First-principles data

With r2SCANh, we obtain for NaLaFe6Pt2Sb24 (R-3) a cell volume per atom of 23 A^3/atom. With r²SCAN, we obtain for V4PtAu5N2 (P-6m2, #187) a cell volume per atom of 14 A^3/atom. With r²SCAN, we obtain for ordered Cs1.5K0.5ReN3 (Cmc2_1, #36) a cell volume per atom of 23 A^3/atom. Calculations on Li5MgHf18N24 (Cmmm, #65) with r²SCAN yield a cell volume per atom of 11 A^3/atom. With vdW-DF3-opt2, we obtain for HfMo2O8 (C2/m) a cell volume per atom of 15 A^3/atom. With r2SCAN+U, we obtain for MoO(SO4) (P4/n, #85) a cell volume per atom of 12 A^3/atom. With PBEsol, we obtain for Mg8Ag3In3 (P4/mmm) a cell volume per atom of 21 A^3/atom. Calculations on K3Ba4AgZr4Nb4O24 (P-43m) with r²SCAN yield a cell volume per atom of 14 A^3/atom. Calculations on ErCl3 (C2/m, #12) with r²SCAN yield a cell volume per atom of 29 A^3/atom. Calculations on Ti4Zn2O (C2/m, #12) with r²SCAN yield a cell volume per atom of 14 A^3/atom. With r²SCAN, we obtain for Sr3Ir2O8 (P2_1/m, #11) a cell volume per atom of 15 A^3/atom. With r2SCAN+rVV10, we obtain for SOF2 (Pmn2_1, #31) a cell volume per atom of 15 A^3/atom.